{"compound": "B₄PAsSb₂", "space_group": "R3m, #160", "method": "v2-sregTM", "calculated band gap [eV]": 0.52}